Computed values

| formula | system | theory | remark | ²⁹Si Fermi contact term [MHz] | ²⁹Si dipolar hyperfine coupling T (A∥ = a_iso + 2T) [MHz] |
|---|---|---|---|---|---|
| c-Si | Pt–C defect pair (Pt_Si–C_i), charge -1, spin 1/2, about Cs symmetry, nucleus: Si with 4 Si at 2.33 to 2.37 Å, 3.29 Å from the atom with the most spin, mean of 2 alike | HSE06 | the isotropic part lacks core polarization | -51.8 | -5.28 |